Simulation summary

PBEsol+DMFT run on Ru3Al2Si (Cmmm), +1.5% biaxial strain in the (100) plane finished: calculated band gap E_g = 0.00 eV
r2SCAN meta-GGA run on LaTlSe2 (R-3m) finished: calculated band gap E_g = 2.00 eV